Ru on Al's site in α-Al2O3 in R-3c (charge 0, spin 1/2, about C3 symmetry, nucleus: Ru with 6 O at 2.00 to 2.03 Å, part of the defect and with the most spin) was studied in r²SCAN on HSE06 geometries (remark: transition-metal guests' couplings missed their lab check; the orbital term is left out, and may be large), where its isotropic ¹⁰¹Ru hyperfine coupling a equals 88.4 MHz and its axial ¹⁰¹Ru hyperfine coupling b (A∥ = a + 2b) equals -29.2 MHz.

Within DD-PBE0 on HSE06 geometries, Ru_{Ti} in antiferrodistortive SrTiO3 (charge +1, spin 3/2, about C1 symmetry, nucleus: Ru with 6 O at 1.90 to 1.96 Å, part of the defect and with the most spin) (remark: transition-metal guests' couplings missed their lab check; some of the distortion may be the host's own; the orbital term is left out, and may be large) is found to have an isotropic ¹⁰¹Ru hyperfine coupling a of 65.4 MHz and an axial ¹⁰¹Ru hyperfine coupling b (A∥ = a + 2b) of 0.09 MHz.

Within PBEsol on HSE06 geometries, Ru_{Si} in 3C-SiC in F-43m (3C polytype, charge +1, spin 1/2, about D2d symmetry, nucleus: Ru with 4 C at 1.96 Å, part of the defect and with the most spin) (remark: transition-metal guests' couplings missed their lab check; the orbital term is left out, and may be large) is found to have an isotropic ¹⁰¹Ru hyperfine coupling a of 26.0 MHz and an axial ¹⁰¹Ru hyperfine coupling b (A∥ = a + 2b) of -21.0 MHz.